DFT results

Sc4PdNi2Zn (R-3m, No. 166), (10-10) surface, 6.5 Å thick film
functional: vdW-DF2
remark: doubtful: it includes the strain energy of another functional's geometry
surface energy: 1.14 J/m2